Calculations on aqueous [CuF2]⁻ (linear, singlet) with ωB97M-V/SMD//B3LYP-D4 with no outer waters yield a Wiberg bond order from Cu to F of 0.24.
With transition-state theory on r2SCAN+rVV10, we obtain for bis(tert-butylimido)bis(dimethylamido)molybdenum adsorbed on a full inhibitor layer of (dimethylamino)trimethylsilane (bound by SiMe3(NMe2) → SiC5H14N* + ½ H2; 2.0 per nm²) on bare (110) face of tungsten (1.48 nm² cell) (remark: not checked against measurements; with estimated vibrations) a log10 of the rate constant of molecular desorption in s⁻¹ (150 °C) of 12.7.
With B2GP-PLYP-D3(BJ)//ωB97X-D3(BJ), we obtain for the electron-induced heterolysis Co(CO)₃(NO) → Co(CO)₃⁺ + NO⁻ in the gas phase (remark: not checked against measurements) a thermochemical threshold energy at 0 K of 8.78 eV.
Calculations on the reaction SiH4(g) + Cl* → SiH3* + HCl(g) (exchange with a surface group; the two bonds swap partners) at a surface Ge atom on chlorine-terminated Ge(111) surface (1.25 nm² cell) with r2SCAN+rVV10 yield a zero-point correction to the activation barrier (from the adsorbed state) of -0.03 eV, a zero-point correction to the transition-state energy (relative to the separated reactants) of -0.01 eV, a zero-point correction to the adsorption energy before reaction of 0.02 eV and a zero-point correction to the reaction energy (from the separated reactants to the separated products) of -0.01 eV.
Calculations on the carbon–nitrogen complex (C_O–N_O) in monoclinic hafnia (charge +1, at a 3-fold site of O, C1 symmetry, atom: the defect's C, with 1 N and 3 Hf as neighbours) with r2SCAN yield a single-atom (Einstein) wavenumber (stiffest axis, with all other atoms held) of 1133 cm-1, a single-atom (Einstein) wavenumber (middle axis, with all other atoms held) of 481 cm-1 and a single-atom (Einstein) wavenumber (softest axis, with all other atoms held) of 445 cm-1.
With r2SCAN-D4/SMD//B3LYP-D4 with 12 explicit outer waters, we obtain for the aqueous equilibrium [PbF2(H2O)] + F⁻ ⇌ [PbF3]⁻ + H2O (remark: the same calculation in ωB97M-V/SMD missed its lab check; the method's mean absolute error on like measurements is 1.9 log units) a log10 of the binding constant at 25 °C of 0.5.
Calculations on t-phase Hf₀.₅Zr₀.₅O₂ (P42/nmc) with 3.12% Sr (cation-site basis) and 1.56% compensating O vacancies (O-site basis) (clamped to the polar phase's (111) plane at +3% biaxial strain, in its own lowest orientation, one quasi-random Zr16Hf15SrO63 cell) with LDA (remark: the same calculation in r2SCAN+rVV10 missed its lab check; the tetragonal cell is distorted, and is tetragonal only on average) yield a mean static permittivity (at fixed strain) of 27.0, a static permittivity normal to the film (at fixed strain, with its fourfold axis at about 55° to the film's normal) of 26.0, a lowest principal static permittivity (at fixed strain) of 19.6, a middle principal static permittivity (at fixed strain) of 29.4 and a highest principal static permittivity (at fixed strain) of 32.0.
With r2SCAN+rVV10, we obtain for antipolar orthorhombic Pbca ZrO₂ with cation fractions of 12.5% lutetium and 12.5% niobium (stress-free, one quasi-random Zr24Lu4Nb4O64 cell) a volume per cation site of 33.58 Å³.
With ωB97M-V//ωB97X-D3(BJ), we obtain for gas-phase elimination of an atomic bromine anion from AsOBr⁻ to leave AsO (remark: not checked against measurements) a dissociation energy at 0 K of 1.36 eV.
With scalar-relativistic r2SCAN, we obtain for an isolated Be⁰–W⁰ atom pair (lowest electronic state found) an energy of the next electron configuration found above the lowest (1 Å apart) of 0.79 eV, an energy of the next electron configuration found above the lowest (1.1 Å apart) of 0.66 eV, an energy of the next electron configuration found above the lowest (1.2 Å apart) of 0.02 eV, an energy of the next electron configuration found above the lowest (1.3 Å apart) of 0.61 eV, an energy of the next electron configuration found above the lowest (1.5 Å apart) of 0.60 eV and an energy of the next electron configuration found above the lowest (1.6 Å apart) of 0.33 eV.
With r2SCAN+rVV10, we obtain for Si(nPr)(OMe)3 adsorbed on hydroxylated monoclinic ZrO2(-111), with 4.5 bridging OH per nm² (coverage 0.75 per nm², intact) (remark: not checked against measurements; a bond of the surface opens) an adsorption energy (negative if bound) of -2.30 eV.
With PBEsol ΔSCF on r2SCAN+rVV10 geometries, we obtain for a Si atom (bonded to 4 C) of intact adsorbed SiMe4 on bare RuAl(110) (coverage 1.00 per nm²) (remark: its lab check passed, but had no case like this; the hole is probably overscreened in this small cell) a core-level Si 2p3/2 binding energy (from the Fermi level, calibrated to one measured line) of 100.29 eV.
With HSE06 (relaxed in HSE06), we obtain for a doubly H-occupied O vacancy in amorphous indium gallium zinc oxide (In:Ga:Zn = 4:2:3) (Fermi level at the conduction band minimum, against ½O2 and ½H2) (remark: a learned potential made the glass; not checked against measurements) a standard deviation over sites of the formation energy (charge +2) of 0.36 eV and a standard deviation over sites of the formation energy (charge 0) of 0.43 eV.
Calculations on the elementary step SiF₂* + * → SiF* + F* on Mo₅Si₃(110) with Si termination with r2SCAN+rVV10//rev-vdW-DF2 (remark: the same calculation in rev-vdW-DF2 missed its lab check) yield an activation barrier from the adsorbed reactant of 1.03 eV and an energy of the transition state relative to the gas-phase reactant of -1.57 eV.
With ωB97M-V/SMD//B3LYP-D4 with no outer waters, we obtain for aqueous [Ti(NH2O)(OH)3(H2O)] (roughly octahedral, singlet, ligand bound by 1 O on N and 1 amine N; ligand, in any protonation state: hydroxylamine) a HOMO energy of -10.234 eV, a LUMO energy (may be a diffuse state) of 0.691 eV, a continuum solvation energy of -111.8 kJ/mol and a dipole moment of 7.92 D.
With HSE06, we obtain for Ti on In's site next to interstitial O in bixbyite In2O3 in Ia-3 (charge 0, spin 1/2, on the In site with 6 O at a mean 2.19 Å, about C1 symmetry, nucleus: In with 6 O at 2.12 to 2.20 Å, 3.76 Å from the atom with the most spin) (remark: this charge is never the stable one; the isotropic part lacks core polarization) a principal ¹¹⁵In hyperfine value (smallest in size) of -43.2 MHz, a principal ¹¹⁵In hyperfine value (middle in size) of -48.9 MHz and a principal ¹¹⁵In hyperfine value (largest in size) of -49.4 MHz.
With r2SCAN on HSE06 geometries, we obtain for phosphorus substituting for aluminum (P_Al) in α-aluminum oxide in R3̄c, rhombohedral (charge +1, spin 1/2, about C3 symmetry, nucleus: Al with 6 O at 1.82 to 2.11 Å, 3.42 Å from the atom with the most spin, mean of 3 alike) (remark: this charge is never the stable one) a quadrupole coupling eQVzz/h of ²⁷Al of 4.61 MHz and a net spin on the atom (in its Voronoi cell) of 0.003 electrons.
With r2SCAN + SOC, we obtain for SrPdIn2 in Cmcm (r2SCAN structure, axes a < c < b) a ballistic conductance per area (across the (001) plane) of 0.454 ×10¹⁵ S/m², a ballistic conductance per area (across the (100) plane) of 0.386 ×10¹⁵ S/m², a ballistic conductance per area (across the (010) plane) of 0.333 ×10¹⁵ S/m², a ballistic conductance per area (across the (110) plane) of 0.381 ×10¹⁵ S/m², a ballistic conductance per area (across the (101) plane) of 0.405 ×10¹⁵ S/m² and a ballistic conductance per area (across the (011) plane) of 0.432 ×10¹⁵ S/m².
With HSE06-D3(BJ)//r2SCAN+rVV10, we obtain for the etch step (*Si)CF3 + HF(g) → *SiF + CHF3(g) (HF breaking the last C-Si back bond; once the site has reacted with 2 F2; C in place of the reacting Si atom) on dimerized Si(100)-(2×1) with one terminal Si-F bond per dimer atom (1.18 nm² cell) (remark: not checked against measurements) an adsorption energy before reaction (negative if bound) of -0.25 eV.
Calculations on CO-covered Co(0001) (0.85 nm² cell) with rev-vdW-DF2 (remark: not checked against measurements; a forced packing, past saturation) yield a mean adsorption energy per adsorbate (negative if bound) (15.3 per nm²) of -1.36 eV.
Calculations on the reaction Hf(CH3)2* + F* + CH4(g) → Hf(CH3)3* + HF(g) at the added Hf atom (originally bonded to 6 F) on HfF₄(100) with a single HfF₄ unit added (1.52 nm² cell) with HSE06-D3(BJ)//r2SCAN+rVV10 (remark: not checked against measurements) yield a reaction energy of the ligand's uptake of 2.21 eV.
Calculations on gaseous HO2⁻ (singlet, anion of: hydroperoxyl radical) with ωB97X-D3(BJ) yield a harmonic wavenumber (mode 1 of 3 in ascending order) of 864 cm-1, a harmonic wavenumber (mode 2 of 3 in ascending order) of 1183 cm-1 and a harmonic wavenumber (mode 3 of 3 in ascending order) of 3822 cm-1.
With transition-state theory on rev-vdW-DF2//r2SCAN+rVV10, we obtain for the reaction Hf(NO3)4 → HfN4O12* (with its ring open) at a full inhibitor layer of aniline (bound by aniline → C6H6N* + ½ H2; 5.4 per nm²), less one molecule per cell, on bare (111) face of copper (1.48 nm² cell, gas at 10 Pa) (remark: not checked against measurements; from a constrained structure, not a true saddle; the product can fall back, so it assumes a further step that takes 1 s; the top may be a constrained point on the way into the layer; with estimated vibrations) a log10 of the net rate per site in s⁻¹, ignoring competing reactions (150 °C) of -21.2, a log10 of the net rate per site in s⁻¹, ignoring competing reactions (250 °C) of -17.2 and a log10 of the net rate per site in s⁻¹, ignoring competing reactions (350 °C) of -15.3.
Calculations on L12 Mg₃In with LAK (remark: not checked against measurements) yield a product ρλ of resistivity and mean free path (constant mean free path) of 9.57 ×10⁻¹⁶ Ω m².
Calculations on wurtzite GaN with O on 12.5% of the anion sites and compensating vacancies on 4.17% of the cation sites (stress-free, Ga46N42O6 cell) with HSE06 (remark: not checked against measurements) yield a longitudinal sound speed along c at open circuit of 7.89 km/s.
With transition-state theory on ωB97M(2)//PBE0-D3(BJ), we obtain for the gas-phase reaction SiF3(NHiPr) → SiHF3 + HN=CMe2 (remark: not checked against measurements) a log10 of the high-pressure rate constant in s⁻¹ (200 °C) of -19.8, a log10 of the high-pressure rate constant in s⁻¹ (300 °C) of -14.1 and a log10 of the high-pressure rate constant in s⁻¹ (400 °C) of -10.1.
Calculations on N₂H₄* → NH₂NH* + H* on Ir(211) with optB88-vdW//rev-vdW-DF2 (remark: the same calculation in rev-vdW-DF2 missed its lab check) yield an activation barrier from the adsorbed reactant of 0.70 eV and an energy of the transition state relative to the gas-phase reactant of -1.31 eV.
With ωB97X-D3(BJ), we obtain for gaseous ReF4 (name: rhenium tetrafluoride) a Re-F distance (center to ligand) of 1.856 Å, a smallest F-Re-F angle of 90 degrees and a largest F-Re-F angle of 180 degrees.
With HSE06 (partly with r2SCAN force constants) + T-matrix and Boltzmann transport, we obtain for indium substituting for beryllium (In_Be) in wurtzite beryllium oxide (charge -1, no free-carrier scattering, averaged over directions) (remark: the same calculation in r2SCAN missed its lab check on dopants that give free carriers; the defect's scattering is probably a little low; from a small supercell, whose images affect the defect strongly) a threshold defect concentration (lowering the lattice thermal conductivity at 300 K by 10%) of 2.8e+18 cm⁻³ and a threshold defect concentration (lowering the lattice thermal conductivity at 300 K by 50%) of 3.4e+19 cm⁻³.
Calculations on the reaction N-H* + MoCl5 → N-MoCl4* + HCl at a full inhibitor layer of acetic acid (bound by AcOH + NH2* → C2H3O2* + NH3; 4.3 per nm²) on amorphous Si3N4 with 4.3 NH2 and 4.3 NH per nm² (1.16 nm² cell, gas at 10 Pa) with transition-state theory on rev-vdW-DF2//r2SCAN+rVV10 (remark: not checked against measurements; a higher saddle may lie on the way; from a constrained structure, not a true saddle; its edge-sharing tetrahedra may be unusually reactive; one patch of a glass that a learned potential made; the by-product is still bonded; the slab has a lower form; with estimated vibrations) yield a log10 of the reverse rate constant in s⁻¹ (400 °C) of 9.1.
Calculations on a proton bound to O at the 180° domain wall on (100) in polar orthorhombic (Pca21) Hf0.5Zr0.5O2 (with the tetragonal pattern kept and the polar layers in register, cations ordered in planes that alternate along c, charge +1, defect at (0.25, 0.25, 0.25) of the non-polar parent's cell, 4-fold O site, one defect per 51 Å² of wall, wall moving with oxygen staying in its cation tetrahedron) with r2SCAN+rVV10 (remark: not checked against measurements; depends on the cell's width) yield a barrier for the same area of wall without the defect of 0.281 eV.
With rev-vdW-DF2//r2SCAN+rVV10, we obtain for the reaction [C2H5O]* + Hf(NMe2)4 → NMe2* + [C2H5O]Hf(NMe2)3 (Hf(NMe2)4 = tetrakis(dimethylamido)hafnium) at a full inhibitor layer of ethanol (bound by EtOH → C2H5O* + ½ H2; 5.7 per nm²) on bare (0001) face of ruthenium (1.57 nm² cell) (remark: not checked against measurements; the separated products may be too high) a reaction energy (from the separated reactants to the separated products) of 0.99 eV.